Ca4CdPb2 (R-3m) | PET-MAD-S 1.6 (machine-learned potential) | E_form -0.6 eV atom⁻¹